First-principles data

Formula; System; Method; Remark; Work function of the adsorbate-covered surface [eV]
Ru(0001)-(1×1)-H with H in all fcc hollows; reacted CF3 (turned into CHF3 (with H from the slab, with no bond to the surface)), coverage = 0.99/nm2; r2SCAN on r2SCAN+rVV10 geometries; other products may be lower; 5.28